Q: What does r²SCAN give for an O atom (bonded to 1 Ga and 2 Zn; 3.01 Å from the defect) at an O vacancy holding one H (charge -1; as H on metal; the missing O was bonded to 2 Ga and 1 Zn; nearest metals Ga at 1.8 Å, Ga at 1.9 Å, Zn at 2.4 Å, Zn at 3.1 Å and Zn at 3.3 Å) in low-density a-InGaZnO4 (ρ = 5.24 g/cm³) (remark: not checked against measurements; a learned potential made the glass; metals trap two of the electrons, and in HSE06 such forms are almost never as stable as charge +1; without the cell's charged background, about 0.2 eV higher per unit of positive charge; with the core hole its sign may differ)?
A: The initial-state O 1s binding-energy shift (relative to its element's mean in the defect-free film) is -0.45 eV and the initial-state O 1s binding-energy shift (relative to the same atom without the defect) is -0.12 eV.